Within r2SCAN, Y2Co5Ni12 in R-3m is found to have a mean net atomic charge of Y from Bader analysis of 1.75 e, a mean net atomic charge of Co from Bader analysis of 0.03 e and a mean net atomic charge of Ni from Bader analysis of -0.30 e.
Y3AgAl3Sn2 in P-62m was studied in r2SCAN, where its imaginary part of the interband dielectric function at 0.5 eV equals 30, its imaginary part of the interband dielectric function at 0.75 eV equals 21, its imaginary part of the interband dielectric function at 1 eV equals 22, its imaginary part of the interband dielectric function at 1.25 eV equals 34, its imaginary part of the interband dielectric function at 1.5 eV equals 35 and its imaginary part of the interband dielectric function at 2 eV equals 21.
Within r2SCAN+rVV10, CaCeAg2Br8 in P2/m is found to have an E_f of -1.42 eV atom⁻¹.
Within r2SCAN+U+rVV10, Rb2HgMnBr6 in C2/m is found to have a bromine 4p occupation number per atom of 5.6 and a mean energy of the filled bromine 4p states measured from the valence band edge of -2.00 eV.
Zr2Ti5Co2Pd in P4/mbm was studied in r2SCAN, where its mean Zr Bader volume equals 19.3 Å³, its mean Ti Bader volume equals 12.4 Å³, its mean Co Bader volume equals 20.2 Å³ and its mean Pd Bader volume equals 25.3 Å³.
Within r2SCAN, Fe5Ni in P4/mmm is found to have an iron 3d occupation number per atom of 6.7, an EF-referenced center of mass of the occupied Fe 3d partial DOS of -2.66 eV, a nickel 3d occupation number per atom of 8.8 and an EF-referenced center of mass of the occupied Ni 3d partial DOS of -2.36 eV.
Within r2SCAN+U, Ca2ZrVO6 in P21/c is found to have a formation energy relative to the convex hull of 26 meV/atom and a D_calc of 4.46 g/cm^3.
Rb2IrBr4F2 in I4/mmm was studied in r2SCAN+rVV10, where its electron effective mass mn* (density of states) equals 5.1 mₑ, its conduction-band effective DOS at 300 K equals 2.9e+20 cm^-3, its energy offset of the next same-spin conduction band equals 1.39 eV, its separation between the spin-up and spin-down conduction band minima equals 1.23 eV, its hole effective mass equals 5.5 mₑ and its valence-band density-of-states effective mass equals 3.4 mₑ.